{"compound": "orthorhombic Pr2Mn4GeSiC2", "space_group": "Amm2", "method": "r2SCAN meta-GGA", "volume [Å³/atom]": 15.9}
{"compound": "monoclinic Y2Zn2O5", "space_group": "P2_1/c", "method": "r2SCAN meta-GGA", "volume [Å³/atom]": 13.6}
{"compound": "monoclinic Ba2Sr2BeO5", "space_group": "P2_1/m", "method": "r2SCAN meta-GGA", "volume [Å³/atom]": 17.9}
{"compound": "monoclinic GeMoO4", "space_group": "Cc", "method": "r2SCAN meta-GGA", "volume [Å³/atom]": 10.2}
{"compound": "tetragonal TaFeAl2", "space_group": "P4/nmm", "method": "r2SCAN meta-GGA", "volume [Å³/atom]": 15.0}
{"compound": "ScIrH6", "space_group": "R-3m", "method": "r2SCAN meta-GGA", "volume [Å³/atom]": 7.6}
{"compound": "monoclinic Al3O4(OH)", "space_group": "Cc", "method": "r2SCAN meta-GGA", "volume [Å³/atom]": 8.1}
{"compound": "La4Fe3ZnSi4", "space_group": "P-42m", "method": "r2SCAN meta-GGA", "volume [Å³/atom]": 21.0}
{"compound": "MgSiO2(CO3)", "space_group": "C2", "method": "r²SCAN+rVV10", "volume [Å³/atom]": 10.9}
{"compound": "rhombohedral Y2Pt3Si", "space_group": "R-3m", "method": "r2SCAN meta-GGA", "volume [Å³/atom]": 18.0}
{"compound": "tetragonal Ra2Fe3O6(O2)", "space_group": "I-42m", "method": "HSE06 hybrid DFT", "volume [Å³/atom]": 19.3}
{"compound": "monoclinic CaGaSb2", "space_group": "P2_1/c", "method": "r2SCAN meta-GGA", "volume [Å³/atom]": 28.5}
{"compound": "monoclinic molybdenum pentoxide", "space_group": "C2/c", "method": "r2SCAN meta-GGA", "volume [Å³/atom]": 11.6}
{"compound": "Cu3Te4Cl4", "space_group": "Cmce", "method": "r²SCAN+rVV10", "volume [Å³/atom]": 26.0}
{"compound": "FeInO2F2", "space_group": "I41md", "method": "r2SCAN meta-GGA", "volume [Å³/atom]": 12.1}
{"compound": "orthorhombic HfAl3Si", "space_group": "Pbcm", "method": "r2SCAN meta-GGA", "volume [Å³/atom]": 16.9}